DFT results

According to r2SCAN+rVV10, Y on the Hf sublattice at the 180° domain boundary on (010) in polar orthorhombic HfO2 (Pca2_1, No. 29) (with the tetragonal pattern reversed and the polar layers in register, which is locally Pbca, charge -1, defect at (0, 0, 0) of the non-polar parent's cell, one defect per 53 Å² of wall, wall moving with oxygen staying in its cation tetrahedron) (remark: not checked against measurements; uncorrected for its images' field, which can attract the wall) has an activation energy of the single wall step that crosses the defect, taken in the easier direction of 1.978 eV, an activation energy for the domain wall to step through the defect (harder direction) of 2.021 eV, an overall energy barrier for the domain wall to pass the defect, easier direction of 2.317 eV and an overall activation energy for the domain wall to cross the defect, harder direction of 2.355 eV.
At the LDA on r2SCAN+rVV10 geometries level, Si in place of Ga at the 180° domain wall on (10-10) in wurtzite GaN (the zigzag inversion boundary IDB*, charge +1, one defect per 99 Å² of wall, wall moving held flat) (remark: not checked against measurements; uncorrected for its images' field, which can attract the wall) shows an activation energy of the single wall step that crosses the defect, taken in the easier direction of 3.722 eV, an activation energy for the domain wall to step through the defect (harder direction) of 3.886 eV, an overall energy barrier for the domain wall to pass the defect, easier direction of 3.722 eV and an overall activation energy for the domain wall to cross the defect, harder direction of 3.886 eV.
At the r2SCAN+rVV10 level, Ta substituting for Al at the 180° domain wall on (10-10) in wurtzite AlN (the zigzag inversion boundary IDB*, charge +2, one defect per 185 Å² of wall, wall moving held flat) (remark: not checked against measurements; uncorrected for its images' field, which can attract the wall) shows an activation energy of the single wall step that crosses the defect, taken in the easier direction of 5.167 eV, an activation energy for the domain wall to step through the defect (harder direction) of 5.339 eV, an overall energy barrier for the domain wall to pass the defect, easier direction of 6.141 eV and an overall activation energy for the domain wall to cross the defect, harder direction of 6.141 eV.
According to HSE06 on r2SCAN+rVV10 geometries, Zr on the Hf sublattice at the 180° domain boundary on (100) in polar orthorhombic Hf0.5Zr0.5O2 (Pca2_1, No. 29) (with the tetragonal pattern kept and the polar layers in register, cations ordered in planes that alternate along c, charge 0, defect at (0, 0, 0) of the non-polar parent's cell, one defect per 51 Å² of wall, wall moving with oxygen staying in its cation tetrahedron) (remark: not checked against measurements; the fixed cell favours places midway through a step; depends on the cell's width) has an activation energy of the single wall step that crosses the defect, taken in the easier direction of 0.253 eV, an activation energy for the domain wall to step through the defect (harder direction) of 0.253 eV, an overall energy barrier for the domain wall to pass the defect, easier direction of 0.302 eV and an overall activation energy for the domain wall to cross the defect, harder direction of 0.305 eV.
At the PBEsol on r2SCAN+rVV10 geometries level, a missing O atom at the 180° domain boundary on (10-10) in wurtzite-phase ZnO (the zigzag inversion boundary IDB*, charge +2, one defect per 201 Å² of wall, wall moving held flat) (remark: not checked against measurements; uncorrected for its images' field, which can attract the wall) shows an activation energy of the single wall step that crosses the defect, taken in the easier direction of 2.040 eV, an activation energy for the domain wall to step through the defect (harder direction) of 2.488 eV, an overall energy barrier for the domain wall to pass the defect, easier direction of 3.104 eV and an overall activation energy for the domain wall to cross the defect, harder direction of 3.106 eV.
At the r2SCAN+rVV10 level, B on the Hf sublattice at the 180° domain boundary on (010) in polar orthorhombic Hf0.5Zr0.5O2 (Pca2_1, No. 29) (with the tetragonal pattern reversed and the polar layers in register, which is locally Pbca, cations ordered in planes that alternate along c, charge -1, defect at (0, 0, 0) of the non-polar parent's cell, one defect per 53 Å² of wall, wall moving with oxygen crossing the cation plane) (remark: not checked against measurements; an upper bound; uncorrected for its images' field, which can attract the wall) shows an activation energy of the single wall step that crosses the defect, taken in the easier direction of 1.902 eV, an activation energy for the domain wall to step through the defect (harder direction) of 1.928 eV, an overall energy barrier for the domain wall to pass the defect, easier direction of 1.957 eV and an overall activation energy for the domain wall to cross the defect, harder direction of 1.957 eV.
At the r2SCAN+rVV10 level, a vacant O site at the 180° domain wall lying in the (100) plane of the polar o-phase (Pca2₁) of HfO2 (with the tetragonal pattern kept and the polar layers in register, charge +2, defect at (0.25, 0.25, 0.25) of the non-polar parent's cell, 4-fold O site, one defect per 51 Å² of wall, wall moving with oxygen staying in its cation tetrahedron) (remark: not checked against measurements; the fixed cell favours places midway through a step; depends on the cell's width; uncorrected for its images' field, which can attract the wall) shows an activation energy of the single wall step that crosses the defect, taken in the easier direction of 0.026 eV, an activation energy for the domain wall to step through the defect (harder direction) of 0.235 eV, an overall energy barrier for the domain wall to pass the defect, easier direction of 0.612 eV and an overall activation energy for the domain wall to cross the defect, harder direction of 0.629 eV.
According to PBEsol on r2SCAN+rVV10 geometries, Ta substituting for Ga at the 180° domain wall on (10-10) in wurtzite GaN (the zigzag inversion boundary IDB*, charge +2, one defect per 99 Å² of wall, wall moving held flat) (remark: not checked against measurements; uncorrected for its images' field, which can attract the wall) has an activation energy of the single wall step that crosses the defect, taken in the easier direction of 2.570 eV, an activation energy for the domain wall to step through the defect (harder direction) of 2.770 eV, an overall energy barrier for the domain wall to pass the defect, easier direction of 3.504 eV and an overall activation energy for the domain wall to cross the defect, harder direction of 3.552 eV.
At the r2SCAN on r2SCAN+rVV10 geometries level, paired B_Al and O_N substituents at the 180° DW on (10-10) in wz-AlN (the zigzag inversion boundary IDB*, charge +1, defect at (0.333, 0.667, 0) and (0.333, 0.667, -0.5) of the non-polar parent's cell, one defect per 93 Å² of wall, wall moving held flat) (remark: not checked against measurements; uncorrected for its images' field, which can attract the wall) shows an activation energy of the single wall step that crosses the defect, taken in the easier direction of 2.073 eV, an activation energy for the domain wall to step through the defect (harder direction) of 2.341 eV, an overall energy barrier for the domain wall to pass the defect, easier direction of 3.110 eV and an overall activation energy for the domain wall to cross the defect, harder direction of 3.743 eV.
At the HSE06 on r2SCAN+rVV10 geometries level, a substitutional F atom occupying the O site at the (11-20) wall between 180° domains in R3c LiNbO3 (the Y wall, charge +1, defect at (0.25, 0.625, 0.875) of the non-polar parent's rhombohedral cell, one defect per 82 Å² of wall) (remark: not checked against measurements; uncorrected for its images' field, which can attract the wall) shows an activation energy of the single wall step that crosses the defect, taken in the easier direction of 0.070 eV, an activation energy for the domain wall to step through the defect (harder direction) of 0.194 eV, an overall energy barrier for the domain wall to pass the defect, easier direction of 0.266 eV and an overall activation energy for the domain wall to cross the defect, harder direction of 0.283 eV.
According to LDA on r2SCAN+rVV10 geometries, Sr substituting for Al at the 180° domain wall on (10-10) in wurtzite AlN (the zigzag inversion boundary IDB*, charge -1, one defect per 93 Å² of wall, wall moving held flat) (remark: not checked against measurements; uncorrected for its images' field, which can attract the wall) has an activation energy of the single wall step that crosses the defect, taken in the easier direction of 3.300 eV, an activation energy for the domain wall to step through the defect (harder direction) of 3.583 eV, an overall energy barrier for the domain wall to pass the defect, easier direction of 3.501 eV and an overall activation energy for the domain wall to cross the defect, harder direction of 3.583 eV.
According to r2SCAN+rVV10, calcium substituting for lead at the 180-degree domain wall on (100) in tetragonal PbTiO3 (with a and b clamped to SrTiO3, charge 0, defect at (0, 0, 0) of the non-polar parent's cell, one defect per 65 Å² of wall, wall moving held flat) (remark: not checked against measurements) has an activation energy of the single wall step that crosses the defect, taken in the easier direction of 0.317 eV, an activation energy for the domain wall to step through the defect (harder direction) of 0.345 eV, an overall energy barrier for the domain wall to pass the defect, easier direction of 0.349 eV, an overall activation energy for the domain wall to cross the defect, harder direction of 0.349 eV and a ΔE‡ for motion of the undefected domain wall, same area of wall of 0.317 eV.
At the HSE06 on r2SCAN+rVV10 geometries level, niobium substituting for titanium at the 180-degree domain wall on (100) in tetragonal PbTiO3 (with a and b clamped to SrTiO3, charge +1, defect at (0.5, 0.5, 0.5) of the non-polar parent's cell, one defect per 145 Å² of wall, wall moving held flat) (remark: not checked against measurements; uncorrected for its images' field, which can attract the wall; may not be converged with the cell's length) shows an activation energy of the single wall step that crosses the defect, taken in the easier direction of 0.902 eV, an activation energy for the domain wall to step through the defect (harder direction) of 0.902 eV, an overall energy barrier for the domain wall to pass the defect, easier direction of 0.972 eV and an overall activation energy for the domain wall to cross the defect, harder direction of 0.972 eV.
According to HSE06 on r2SCAN+rVV10 geometries, O-bound H⁺ at the 180° DW on (010) in o-ZrO2 (Pca2_1) (with the tetragonal pattern reversed and the polar layers in register, which is locally Pbca, charge +1, defect at (0.25, 0.75, 0.25) of the non-polar parent's cell, 3-fold O site, one defect per 54 Å² of wall, wall moving with oxygen crossing the cation plane) (remark: not checked against measurements; uncorrected for its images' field, which can attract the wall) has an activation energy of the single wall step that crosses the defect, taken in the easier direction of 0.753 eV, an activation energy for the domain wall to step through the defect (harder direction) of 0.808 eV, an overall energy barrier for the domain wall to pass the defect, easier direction of 0.848 eV and an overall activation energy for the domain wall to cross the defect, harder direction of 0.870 eV.
At the HSE06 on r2SCAN+rVV10 geometries level, Be on the Hf sublattice at the 180° domain boundary on (010) in polar orthorhombic Hf0.5Zr0.5O2 (Pca2_1, No. 29) (with the tetragonal pattern reversed and the polar layers in register, which is locally Pbca, cations ordered in planes that alternate along c, charge -2, defect at (0, 0, 0) of the non-polar parent's cell, one defect per 53 Å² of wall, wall moving with oxygen crossing the cation plane) (remark: not checked against measurements; uncorrected for its images' field, which can attract the wall) shows an activation energy of the single wall step that crosses the defect, taken in the easier direction of 0.964 eV, an activation energy for the domain wall to step through the defect (harder direction) of 0.974 eV, an overall energy barrier for the domain wall to pass the defect, easier direction of 0.965 eV and an overall activation energy for the domain wall to cross the defect, harder direction of 0.974 eV.
According to r2SCAN on r2SCAN+rVV10 geometries, Mg in place of Al at the 180° domain wall on (21-30) in wurtzite AlN (an IDB* with a kink every 2½ cells, whose step moves those kinks, at -2% biaxial strain across the polar axis, charge -1, one defect per 81 Å² of wall) (remark: not checked against measurements; uncorrected for its images' field, which can attract the wall) has an activation energy of the single wall step that crosses the defect, taken in the easier direction of 1.140 eV, an activation energy for the domain wall to step through the defect (harder direction) of 1.150 eV, an overall energy barrier for the domain wall to pass the defect, easier direction of 1.428 eV and an overall activation energy for the domain wall to cross the defect, harder direction of 1.464 eV.
According to r2SCAN on r2SCAN+rVV10 geometries, Y in place of Al at the 180° domain wall on (21-30) in wurtzite AlN (an IDB* with a kink every 2½ cells, whose step moves those kinks, at -2% biaxial strain across the polar axis, charge 0, one defect per 81 Å² of wall) (remark: not checked against measurements) has an activation energy of the single wall step that crosses the defect, taken in the easier direction of 1.005 eV, an activation energy for the domain wall to step through the defect (harder direction) of 1.052 eV, an overall energy barrier for the domain wall to pass the defect, easier direction of 1.475 eV, an overall activation energy for the domain wall to cross the defect, harder direction of 1.515 eV and a ΔE‡ for motion of the undefected domain wall, same area of wall of 1.248 eV.
At the PBEsol on r2SCAN+rVV10 geometries level, substitutional Y on the Hf site at the 90° head-to-tail (011) domain wall of orthorhombic Pca2_1 Hf0.5Zr0.5O2 (a twin that exchanges b and c, by the operation (a,c,b), cations ordered in planes that alternate along a, charge -1, defect at (0, 0, 0) of the non-polar parent's cell, one defect per 75 Å² of wall, wall moving with oxygen staying in its cation tetrahedron) (remark: not checked against measurements; the periodic cell distorts the wall's potential step; uncorrected for its images' field, which can attract the wall) shows an activation energy of the single wall step that crosses the defect, taken in the easier direction of 0.004 eV, an activation energy for the domain wall to step through the defect (harder direction) of 0.189 eV, an overall energy barrier for the domain wall to pass the defect, easier direction of 0.249 eV and an overall activation energy for the domain wall to cross the defect, harder direction of 0.307 eV.
According to LDA on r2SCAN+rVV10 geometries, wurtzite GaN with Sc on an Ga site paired with a vacant N site at the 180° domain wall on (10-10) (the zigzag inversion boundary IDB*, charge +1, defect at (0.333, 0.667, 0) and (0.333, 0.667, -0.5) of the non-polar parent's cell, one defect per 99 Å² of wall, wall moving held flat) (remark: not checked against measurements; uncorrected for its images' field, which can attract the wall) has an activation energy of the single wall step that crosses the defect, taken in the easier direction of 3.037 eV, an activation energy for the domain wall to step through the defect (harder direction) of 3.405 eV, an overall energy barrier for the domain wall to pass the defect, easier direction of 3.875 eV and an overall activation energy for the domain wall to cross the defect, harder direction of 3.935 eV.
According to r2SCAN on r2SCAN+rVV10 geometries, Ce substituting for Al at the 180° domain wall on (10-10) in wurtzite AlN (the zigzag inversion boundary IDB*, charge +1, one defect per 93 Å² of wall, wall moving held flat) (remark: not checked against measurements; uncorrected for its images' field, which can attract the wall) has an activation energy of the single wall step that crosses the defect, taken in the easier direction of 2.869 eV, an activation energy for the domain wall to step through the defect (harder direction) of 2.979 eV, an overall energy barrier for the domain wall to pass the defect, easier direction of 3.173 eV and an overall activation energy for the domain wall to cross the defect, harder direction of 3.206 eV.
According to PBEsol on r2SCAN+rVV10 geometries, Ge substituting for Al at the 180° domain wall on (21-30) in wurtzite AlN (an IDB* with a kink every 2½ cells, whose step moves those kinks, charge +1, one defect per 82 Å² of wall) (remark: not checked against measurements; uncorrected for its images' field, which can attract the wall) has an activation energy of the single wall step that crosses the defect, taken in the easier direction of 1.140 eV, an activation energy for the domain wall to step through the defect (harder direction) of 1.141 eV, an overall energy barrier for the domain wall to pass the defect, easier direction of 1.213 eV and an overall activation energy for the domain wall to cross the defect, harder direction of 1.223 eV.
According to r2SCAN on r2SCAN+rVV10 geometries, La on the Zr sublattice at the 180° domain boundary on (010) in polar orthorhombic ZrO2 (Pca2_1, No. 29) (with the tetragonal pattern reversed and the polar layers in register, which is locally Pbca, charge -1, defect at (0, 0, 0) of the non-polar parent's cell, one defect per 54 Å² of wall, wall moving with oxygen crossing the cation plane) (remark: not checked against measurements; uncorrected for its images' field, which can attract the wall) has an activation energy of the single wall step that crosses the defect, taken in the easier direction of 0.709 eV, an activation energy for the domain wall to step through the defect (harder direction) of 0.781 eV, an overall energy barrier for the domain wall to pass the defect, easier direction of 0.772 eV and an overall activation energy for the domain wall to cross the defect, harder direction of 0.850 eV.
At the r2SCAN on r2SCAN+rVV10 geometries level, O in place of N at the 180° domain wall on (21-30) in wurtzite AlN (an IDB* with a kink every 2½ cells, whose step moves those kinks, at -2% biaxial strain across the polar axis, charge +1, one defect per 81 Å² of wall) (remark: not checked against measurements; uncorrected for its images' field, which can attract the wall) shows an activation energy of the single wall step that crosses the defect, taken in the easier direction of 1.084 eV, an activation energy for the domain wall to step through the defect (harder direction) of 1.088 eV, an overall energy barrier for the domain wall to pass the defect, easier direction of 1.410 eV and an overall activation energy for the domain wall to cross the defect, harder direction of 1.456 eV.
According to r2SCAN+rVV10, Zr on the Hf sublattice at the 180° domain boundary on (100) in polar orthorhombic HfO2 (Pca2_1, No. 29) (with the tetragonal pattern kept and the polar layers in register, charge 0, defect at (0, 0, 0) of the non-polar parent's cell, one defect per 51 Å² of wall, wall moving with oxygen staying in its cation tetrahedron) (remark: not checked against measurements; the fixed cell favours places midway through a step; depends on the cell's width) has an activation energy of the single wall step that crosses the defect, taken in the easier direction of 0.251 eV, an activation energy for the domain wall to step through the defect (harder direction) of 0.251 eV, an overall energy barrier for the domain wall to pass the defect, easier direction of 0.316 eV and an overall activation energy for the domain wall to cross the defect, harder direction of 0.316 eV.
According to r2SCAN on r2SCAN+rVV10 geometries, N on the O sublattice at the 180° domain boundary on (010) in polar orthorhombic HfO2 (Pca2_1, No. 29) (with the tetragonal pattern reversed and the polar layers in register, which is locally Pbca, charge -1, defect at (0.25, 0.75, 0.25) of the non-polar parent's cell, 3-fold O site, one defect per 53 Å² of wall, wall moving with oxygen staying in its cation tetrahedron) (remark: not checked against measurements; uncorrected for its images' field, which can attract the wall) has an activation energy of the single wall step that crosses the defect, taken in the easier direction of 1.942 eV, an activation energy for the domain wall to step through the defect (harder direction) of 1.994 eV, an overall energy barrier for the domain wall to pass the defect, easier direction of 2.254 eV and an overall activation energy for the domain wall to cross the defect, harder direction of 2.302 eV.
At the HSE06 on r2SCAN+rVV10 geometries level, Al in place of Hf at the 180° domain wall on (010) in polar orthorhombic (Pca21) Hf0.5Zr0.5O2 (with the tetragonal pattern kept and the polar layers in register, cations ordered in planes that alternate along c, at -2% biaxial strain across the polar axis, charge -1, defect at (0, 0, 0) of the non-polar parent's cell, one defect per 53 Å² of wall, wall moving with oxygen staying in its cation tetrahedron) (remark: not checked against measurements; the periodic cell distorts the wall's potential step; a lower state, in which the wall leaves or distant rows reverse, isn't counted; corrected for a drift in the clean cell's energy; uncorrected for its images' field, which can attract the wall) shows an activation energy of the single wall step that crosses the defect, taken in the easier direction of 0.116 eV and an activation energy for the domain wall to step through the defect (harder direction) of 0.316 eV.
According to LDA on r2SCAN+rVV10 geometries, Bi on the Hf sublattice at the 180° domain boundary on (010) in polar orthorhombic Hf0.5Zr0.5O2 (Pca2_1, No. 29) (with the tetragonal pattern reversed and the polar layers in register, which is locally Pbca, cations ordered in planes that alternate along c, charge -1, defect at (0, 0, 0) of the non-polar parent's cell, one defect per 53 Å² of wall, wall moving with oxygen crossing the cation plane) (remark: not checked against measurements; uncorrected for its images' field, which can attract the wall) has an activation energy of the single wall step that crosses the defect, taken in the easier direction of 0.780 eV, an activation energy for the domain wall to step through the defect (harder direction) of 0.851 eV, an overall energy barrier for the domain wall to pass the defect, easier direction of 0.851 eV and an overall activation energy for the domain wall to cross the defect, harder direction of 0.914 eV.
At the HSE06 on r2SCAN+rVV10 geometries level, Ti substituting for Zn at the 180° domain wall on (21-30) in wurtzite ZnO (an IDB* with a kink every 2½ cells, whose step moves those kinks, charge +2, one defect per 89 Å² of wall) (remark: not checked against measurements; uncorrected for its images' field, which can attract the wall) shows an activation energy of the single wall step that crosses the defect, taken in the easier direction of 0.256 eV, an activation energy for the domain wall to step through the defect (harder direction) of 0.262 eV, an overall energy barrier for the domain wall to pass the defect, easier direction of 0.632 eV and an overall activation energy for the domain wall to cross the defect, harder direction of 0.634 eV.
At the LDA on r2SCAN+rVV10 geometries level, Ca in place of Ga at the 180° domain wall on (10-10) in wurtzite GaN (the zigzag inversion boundary IDB*, charge -1, one defect per 99 Å² of wall, wall moving held flat) (remark: not checked against measurements; uncorrected for its images' field, which can attract the wall) shows an activation energy of the single wall step that crosses the defect, taken in the easier direction of 3.341 eV, an activation energy for the domain wall to step through the defect (harder direction) of 3.737 eV, an overall energy barrier for the domain wall to pass the defect, easier direction of 3.737 eV and an overall activation energy for the domain wall to cross the defect, harder direction of 3.738 eV.
At the HSE06 on r2SCAN+rVV10 geometries level, an La_Hf–V_O pair at the 180° domain wall lying in the (010) plane of the polar o-phase (Pca2₁) of Hf0.5Zr0.5O2 (with the tetragonal pattern reversed and the polar layers in register, which is locally Pbca, cations ordered in planes that alternate along c, charge +1, defect at (0, 0, 0) and (0.25, -0.25, 0.25) of the non-polar parent's cell, 3-fold O site, one defect per 53 Å² of wall, wall moving with oxygen crossing the cation plane) (remark: not checked against measurements; the defect's form is only metastable; uncorrected for its images' field, which can attract the wall) shows an activation energy of the single wall step that crosses the defect, taken in the easier direction of 0.764 eV, an activation energy for the domain wall to step through the defect (harder direction) of 0.938 eV, an overall energy barrier for the domain wall to pass the defect, easier direction of 1.019 eV and an overall activation energy for the domain wall to cross the defect, harder direction of 1.083 eV.
At the r2SCAN+rVV10 level, zirconium substituting for titanium at the 180-degree domain wall on (100) in tetragonal BaTiO3 (with a and b clamped to SrTiO3, charge 0, defect at (0.5, 0.5, 0.5) of the non-polar parent's cell, one defect per 65 Å² of wall, wall moving held flat) (remark: not checked against measurements) shows an activation energy of the single wall step that crosses the defect, taken in the easier direction of 0.171 eV, an activation energy for the domain wall to step through the defect (harder direction) of 0.171 eV, an overall energy barrier for the domain wall to pass the defect, easier direction of 0.324 eV, an overall activation energy for the domain wall to cross the defect, harder direction of 0.324 eV and a ΔE‡ for motion of the undefected domain wall, same area of wall of 0.296 eV.
According to PBEsol on r2SCAN+rVV10 geometries, Sc on the Hf sublattice at the 180° domain boundary on (010) in polar orthorhombic Hf0.5Zr0.5O2 (Pca2_1, No. 29) (with the tetragonal pattern reversed and the polar layers in register, which is locally Pbca, cations ordered in planes that alternate along c, charge -1, defect at (0, 0, 0) of the non-polar parent's cell, one defect per 53 Å² of wall, wall moving with oxygen crossing the cation plane) (remark: not checked against measurements; uncorrected for its images' field, which can attract the wall) has an activation energy of the single wall step that crosses the defect, taken in the easier direction of 0.791 eV, an activation energy for the domain wall to step through the defect (harder direction) of 0.797 eV, an overall energy barrier for the domain wall to pass the defect, easier direction of 0.791 eV and an overall activation energy for the domain wall to cross the defect, harder direction of 0.797 eV.